DFT results

According to r2SCAN+rVV10, Ra₂PoSe₂ [I4/mmm] has an enthalpy of formation of -1.77 eV per atom. At the DFT-r2SCAN level, Hf2RhAu [C2/m] shows a V/N of 18.8 Å³/atom.